| Formula | Space group | System | Functional | Remark | Gallium-69 contact hyperfine constant [MHz] | ⁶⁹Ga anisotropic hyperfine parameter b (A∥ = a + 2b) [MHz] |
|---|---|---|---|---|---|---|
| monoclinic Ga2O3 | - | zinc incorporated on the gallium sublattice next to zinc incorporated on the gallium sublattice, charge -1, spin 1/2, on the Ga site with 4 O at a mean 1.84 Å and the Ga site with 4 O at a mean 1.84 Å, about Cs symmetry, nucleus: Ga with 4 O at 1.83 to 1.86 Å, 3.28 Å from the atom with the most spin, mean of 2 alike | DD-PBE0 on HSE06 geometries | the isotropic part lacks core polarization | -11.3 | 0.48 |
| GaN | - | oxygen incorporated on the nitrogen sublattice next to iron incorporated on the gallium sublattice, charge 0, spin 2, about Cs symmetry, nucleus: Ga with 4 N at 1.92 to 1.96 Å, 3.09 Å from the atom with the most spin, mean of 2 alike | PBEsol on HSE06 geometries | the isotropic part lacks core polarization | 10.6 | 0.90 |
| zinc-blende GaAs | F-43m | Si on Ga's site next to a vacancy of Ga, charge 0, spin 1, about C1 symmetry, nucleus: Ga with 4 As at 2.45 to 2.47 Å, 2.45 Å from the atom with the most spin | r2SCAN on HSE06 geometries | the ground state is unsure; the isotropic part lacks core polarization; in a test radical the isotropic part was over 25% off the all-electron value | -23.0 | 2.23 |
| GaP | - | silicon incorporated on the gallium sublattice next to nitrogen incorporated on the phosphorus sublattice, charge 0, spin 1/2, about Cs symmetry, nucleus: Ga with 1 N at 2.12 Å and 3 P at 2.39 to 2.41 Å, 3.29 Å from the atom with the most spin | DD-PBE0 on HSE06 geometries | probably depends on the cell's size; rough, as it's sensitive to the k-mesh; the isotropic part lacks core polarization | 197 | 7.82 |